Calculated properties

Within DFT-PBEsol, tetragonal BaCaW2O8 (I-4m2) is found to have a lowest zone-center optical phonon frequency (negative if imaginary) of -30.92 cm^-1, an average electronic part of the relative permittivity of 3.195, a directionally averaged long-wavelength refractive index of 1.788 and a birefringence (ne − no) of 0.100. Within DFT-r2SCAN, tetragonal Cs3RbTe2 (P-4m2) (ε_biax = -1.5% in the (001) plane) is found to have a lowest zone-center optical phonon frequency (negative if imaginary) of 36.69 cm^-1, an average electronic part of the relative permittivity of 3.293, a directionally averaged long-wavelength refractive index of 1.815 and a birefringence (ne − no) of 0.008. Within MACE-MPA-0 (machine-learned potential), tetragonal AgHgAsO4 (I-4) is found to have a lowest zone-center optical phonon frequency (negative if imaginary) of 22.30 cm^-1. hexagonal Ba2CaCl6 (P-62m) (at the lattice parameters of Ba2SrCl6) was studied in DFT-r2SCAN, where its lowest zone-center optical phonon frequency (negative if imaginary) equals 54.94 cm^-1, its average electronic part of the relative permittivity equals 3.106, its directionally averaged long-wavelength refractive index equals 1.762 and its birefringence (ne − no) equals -0.025. MgCdSi2As4 (I-4) was studied in PET-MAD-S 1.6 (machine-learned potential), where its lowest zone-center optical phonon frequency (negative if imaginary) equals 68.71 cm^-1. CoB (Pnma) (-1.6% biaxial strain in the (001) plane) was studied in HISS, where its lowest zone-center optical phonon frequency (negative if imaginary) equals 209.3 cm^-1. rhombohedral LiYSSe (R3m) was studied in DFT-PBEsol, where its lowest zone-center optical phonon frequency (negative if imaginary) equals 136.5 cm^-1, its average lattice thermal conductivity at 300 K equals 2.566 W/(m·K), its κ_lat ⊥ c at 300 K equals 3.265 W/(m·K), its c-axis κ_lat at 300 K equals 1.167 W/(m·K) and its directionally averaged lattice thermal conductivity at 300 K without isotope scattering equals 2.587 W/(m·K). tetragonal KLiHgS2 (I-4m2) was studied in DFT (LDA), where its lowest zone-center optical phonon frequency (negative if imaginary) equals 73.37 cm^-1. monoclinic Ba3LaO4 (C2/m) (-4.5% (001) biaxial strain, out-of-plane dimension fixed) was studied in SevenNet-0 (machine-learned potential), where its lowest zone-center optical phonon frequency (negative if imaginary) equals 62.89 cm^-1. rhombohedral BaSbO3 (R-3) was studied in DFT-r2SCAN, where its lowest zone-center optical phonon frequency (negative if imaginary) equals 17.67 cm^-1. Within SevenNet-l3i5 (machine-learned potential), K2NiF4-type Sr2VO4 is found to have a lowest zone-center optical phonon frequency (negative if imaginary) of 99.56 cm^-1. Within DFT-HSE06, hexagonal BaCdGa (P63/mmc) is found to have a lowest zone-center optical phonon frequency (negative if imaginary) of 26.01 cm^-1.